formula, space group, system, theory, energy difference ΔE with respect to the P4/nbm phase [meV/atom]
ordered Zr0.5Ti0.5S2, No. 125, Pban symmetry before relaxation, revPBE, 0.000